{"formula": "TaN", "sg": "P6̄2m", "case": "migration of the zinc interstitial", "xc": "optB86b-vdW on r2SCAN geometries", "remark": "not checked against measurements", "Em along [001] [eV]": 2.59, "migration barrier in all three dimensions [eV]": 2.86, "energy of the true interstitial relative to the lowest-energy configuration, in which it occupies a host site [eV]": 1.27, "diffusion barrier between interstitial sites, excluding paths that rest on a host atom's site [eV]": 1.33}
{"formula": "perfect face-centred cubic Cu", "case": "pulled normal to (335) at 0 K with the lateral lattice held and no shear, in its smallest cell, which allows no slip, tension positive", "xc": "RPBE", "σn at ε = 30% [GPa]": 17.0}
{"formula": "zinc-blende GaP", "case": "point defect Hᵢ, net spin 0 μB at charge +1 and 1 μB at charge 0, in a metastable form at charge 0", "xc": "HISS", "remark": "one charge is never the lowest (negative U); such values missed their lab check", "E(q = +1, Req of q = 0) − E(q = +1, Req of q = +1) [eV]": 0.44, "Huang–Rhys factor for lattice relaxation after the charge-state change 0 → +1, evaluated in charge state +1": 15, "accepting-mode phonon energy ħΩ for charge state +1, along the +1/0 configuration coordinate [meV]": 28, "E(q = 0, Req of q = +1) − E(q = 0, Req of q = 0) [eV]": 0.20, "Huang–Rhys factor for lattice relaxation after the charge-state change +1 → 0, evaluated in charge state 0": 9.1, "accepting-mode phonon energy ħΩ for charge state 0, along the +1/0 configuration coordinate [meV]": 21}
{"formula": "Si–N bond cleavage in the silicon oxynitride cluster model Si(OSiH₃)(NH₂)₂-NHSiH₃ by H₂F₃⁻ in aqueous solution", "case": "3 further explicit waters, etchant at 1 mol/L, associative path", "xc": "ωB97M-V/C-PCM//B3LYP-D4", "remark": "this method missed its lab check", "G_rel of the reactant complex (RC) at 25 °C, with the infinitely separated reactants set to zero [kJ mol⁻¹]": 30.2, "first transition-state free energy referenced to the reactants at infinite separation (silicon–fluorine bond formation, 25 °C) [kJ mol⁻¹]": 45.3, "ΔG(INT1, adduct) at 25 °C relative to separated reactants [kJ mol⁻¹]": -17.2, "ΔG of TS2 vs. separated reactants (H transfer, 25 °C) [kJ mol⁻¹]": 2.8, "Gibbs energy ΔG of the 2nd intermediate (addition complex) relative to the infinitely separated reactants at 25 °C [kJ mol⁻¹]": -25.8, "Gibbs energy ΔG of transition state 3 (silicon–fluorine bond formation) at 25 °C with respect to the reactants at infinite separation [kJ mol⁻¹]": 12.9}
{"formula": "Si-I", "case": "Crᵢ-Au_Si, charge -1, spin 2, about Cs symmetry", "xc": "DD-PBE0 on HSE06 geometries", "remark": "sensitive to the k-mesh", "net spin magnetization summed over all Au sites [electrons]": -0.08, "net spin magnetization summed over all Cr sites [electrons]": 3.36, "net spin magnetization summed over all Si sites [electrons]": 0.72}
{"formula": "Si3H8 adsorbed on Si-terminated CoSi2(111) precovered with 3.4 acac per nm²", "case": "1.49 nm² cell, acac: acetylacetonate", "xc": "rev-vdW-DF2", "remark": "this method missed its lab check on clean surfaces; the layer has a lower arrangement that the search missed; the clean surface's cell may differ in width", "shift in adsorption energy vs. the clean surface (positive if weaker) [eV]": 0.17}
{"formula": "MgZn₇Se₈", "sg": "F4̄3m", "case": "point defect Si_Zn, an ordered alloy, on the 24g site with 4 Se neighbours at a mean 2.46 Å", "xc": "DFT-HSE06", "nearest-neighbour Si–Se distance, charge state +2 [Å]": 2.31, "Si off-site displacement, q = +2 [Å]": 0.00, "nearest-neighbour Si–Se distance, charge state 0 [Å]": 2.42, "Si off-site displacement, q = 0 [Å]": 1.53}
{"formula": "hydroxylated (11̄02) surface of α-Al₂O₃ with OH coverages of 4.1 nm⁻² (terminal) and 4.1 nm⁻² (bridging)", "case": "surface Al atom (bonded to 5 O, and to S of the adsorbate; 1.6 Å below the adsorbate-free surface's top heavy atom) beside intact adsorbed EtSH, coverage 0.82 per nm²", "xc": "HSE06 ΔSCF on r2SCAN+rVV10 geometries", "remark": "its lab check passed, but had no case like this; its calibration, in a metal, may not carry over; at best metastable, as a reacted form is lower", "Al 2p3/2 core-level binding energy (CLBE, from the surface's pre-adsorption vacuum level, aligned to one measured peak) [eV]": 79.02}
{"formula": "antiferrodistortive SrTiO₃", "case": "point defect Ru_Ti, net spin 2 μB at charge 0 and 1 μB at charge -1", "xc": "HISS + one-dimensional multiphonon theory with HSE06 coupling", "remark": "the carrier changes its orbital on the way; depends on the cell's size; may include a distortion of the host itself; from an extrapolated curve; other routes probably dominate; such values missed their lab check badly, and real capture can be far faster", "direct non-radiative multiphonon capture cross-section for holes at 300 K, defect initially in charge state -1 [cm²]": 4.2e-22}
{"formula": "bare AlN (101̄0) substrate", "case": "C atom (in C4H10Al; bonded to 3 H and C; C-C 1.55 Å) of reacted AlEt3 (split into C4H10Al (on Al and N) and C2H5 (on Al)), coverage 1.08 per nm²", "xc": "r2SCAN ΔSCF on r2SCAN+rVV10 geometries", "remark": "its lab check passed, but had no case like this; other products may be lower", "C 1s core-level binding energy (CLBE, from the surface's pre-adsorption vacuum level, aligned to one measured peak) [eV]": 289.97}
{"formula": "β-Ga₂O₃", "case": "point defect Bi_Ga, charge +1, spin 1/2, on the Ga site with 6 O at a mean 2.00 Å, about Cs symmetry, nucleus: Ga with 6 O at 1.91 to 2.12 Å, 3.16 Å from the atom with the most spin, mean of 2 alike", "xc": "r2SCAN on HSE06 geometries", "CQ(⁶⁹Ga) [MHz]": 4.46, "net spin within the atom's Voronoi cell [electrons]": -0.001}
{"formula": "α-quartz GeO₂", "sg": "P3₁21", "case": "point defect F_O, net spin 1 μB at charge 0 and 0 μB at charge -1, in a metastable form at charge 0", "xc": "DFT-r2SCAN", "remark": "one charge is never the lowest (negative U); it has rearranged away from the named sites; such energies were too low in their lab check", "vertical photoionisation energy for electron release from charge state -1 [eV]": 3.38, "vertical PL energy, valence band hole captured by the defect at q = -1 [eV]": 0.84}